With ωB97X-D3(BJ), we obtain for the reactant complex of the gas-phase reaction Al(CH3CH(CH3)O)(CH3)2 + SiF(OH)(OSiH3)2 → Al(OSiF(OSiH3)2)(CH3CH(CH3)O)(CH3) + CH4 (singlet; second reactant: a molecular model of a silanol beside a fluoride; surface modeled: silica) an entropy relative to the separated reactants at 298 K and 1 bar of -252.2 J/(mol K) and a total Hirshfeld charge of the reactant 1 fragment of -0.16 e. Calculations on an intermediate in the gas-phase exchange of ligands between TiBr4 and AlH3 to give TiHBr3 and AlH2Br (singlet, both breaking and forming bonds present) with ωB97X-D3(BJ) yield an entropy relative to the separated reactants at 298 K and 1 bar of -131.5 J/(mol K), a titanium–aluminum interatomic distance for the additional bond joining the reactants of 3.05 Å, an order of the additional titanium-aluminum bond between the two reacting species from Mayer analysis of 0.23 and a total Hirshfeld charge of the reactant 1 fragment of 0.07 e. With ωB97X-D3(BJ), we obtain for an intermediate of the gas-phase oxidative addition Rh(MeCp) + H2 → RhH2(MeCp) (spin triplet, original bonds retained alongside the new ones) an entropy relative to the separated reactants at 298 K and 1 bar of -98.2 J/(mol K), a total Hirshfeld charge of the reactant 1 fragment of 0.01 e and an α minus β electron population on the first reactant's atoms of 1.93. With ωB97X-D3(BJ), we obtain for the precursor complex for gas-phase formation of W(NH2)(OH)F4 by addition of WOF4 and NH3 (multiplicity = 1) an entropy relative to the separated reactants at 298 K and 1 bar of -133.8 J/(mol K) and a total Hirshfeld charge of the reactant 1 fragment of -0.33 e. With ωB97X-D3(BJ), we obtain for the product complex of the gas-phase ligand exchange RhCl(PF3)2 + AlH3 → RhH(PF3)2 + AlH2Cl (singlet) an entropy relative to the separated reactants at 298 K and 1 bar of -144.2 J/(mol K), a rhodium–aluminum interatomic distance for the additional bond joining the reactants of 2.47 Å, an order of the additional rhodium-aluminum bond between the two reacting species from Mayer analysis of 0.52, a rhodium–hydrogen interatomic distance for the additional bond joining the reactants of 1.69 Å, an order of the additional rhodium-hydrogen bond between the two reacting species from Mayer analysis of 0.48 and a total Hirshfeld charge of the reactant 1 fragment of -0.07 e. Calculations on the product complex of the gas-phase ligand exchange Pt(CH3)2(cod) + BH3 → PtH(CH3)(cod) + BH2CH3 (singlet; cod: 1,5-cyclooctadiene) with ωB97X-D3(BJ) yield an entropy relative to the separated reactants at 298 K and 1 bar of -159.0 J/(mol K), a platinum–boron interatomic distance for the additional bond joining the reactants of 2.28 Å, an order of the additional platinum-boron bond between the two reacting species from Mayer analysis of 0.28, a platinum–hydrogen interatomic distance for the additional bond joining the reactants of 1.85 Å, an order of the additional platinum-hydrogen bond between the two reacting species from Mayer analysis of 0.30 and a total Hirshfeld charge of the reactant 1 fragment of 0.27 e. Calculations on the reactant complex of the gas-phase abstraction Ni(tmeda)Cl2 + H → Ni(tmeda)Cl + HCl (doublet; tmeda: tetramethylethylenediamine) with ωB97X-D3(BJ) yield an entropy relative to the separated reactants at 298 K and 1 bar of -115.6 J/(mol K), a nickel–hydrogen interatomic distance for the additional bond joining the reactants of 1.41 Å, an order of the additional nickel-hydrogen bond between the two reacting species from Mayer analysis of 0.80, a total Hirshfeld charge of the reactant 1 fragment of -0.02 e and an α minus β electron population on the first reactant's atoms of 1.10. With ωB97X-D3(BJ), we obtain for the entrance-channel complex of the protolysis WCl5(g) + CH3CH(CH3)OH(g) → W(CH3CH(CH3)O)Cl4(g) + HCl(g) (2S+1 = 2) an entropy relative to the separated reactants at 298 K and 1 bar of -165.5 J/(mol K), a total Hirshfeld charge of the reactant 1 fragment of -0.27 e and an α minus β electron population on the first reactant's atoms of 0.98.